formula	space group	method	E_f [eV/atom]
gold sulfide AuS	C2/m	r2SCAN+rVV10	0.0